Simulation summary

| Compound | Case | Functional | Remark | net spin moment, q = +2 [Bohr magnetons] |
|---|---|---|---|---|
| N dangling bond (backed by three Ga) with added H near the interface of SiO2 on the polar faces of Al0.25Ga0.75N | 1.1 Å into the Al0.25Ga0.75N from interface 2, the N face, (000-1), of Al0.25Ga0.75N against SiO2 | DFT-HSE06 | one site in one model | 0.00 |